{"formula": "niobium trialuminide", "sg": "#139", "case": "Pt in solid solution, element-rich limits at μi = μi(pure element) or where a vacancy formation energy reaches zero, other compounds neglected", "xc": "PBEsol on r2SCAN geometries", "remark": "the same calculation in r2SCAN missed its lab check", "Nb-rich equilibrium activation enthalpy of diffusion via V_Al, with its most stable site as the zero of energy [eV]": 4.11, "activation energy for Al-vacancy-mediated diffusion at equilibrium under Al-rich conditions, referenced to the most stable site [eV]": 5.36}
{"formula": "scandium trialuminide", "sg": "#221", "case": "Y in solid solution, element-rich limits at μi = μi(pure element) or where a vacancy formation energy reaches zero, other compounds neglected", "xc": "PBEsol on r2SCAN geometries", "remark": "the same calculation in r2SCAN missed its lab check; this route is in doubt", "activation energy for Al-vacancy-mediated diffusion at equilibrium under Al-rich conditions, referenced to the most stable site [eV]": 5.84, "Sc-rich equilibrium activation enthalpy of diffusion via V_Al, with its most stable site as the zero of energy [eV]": 2.69}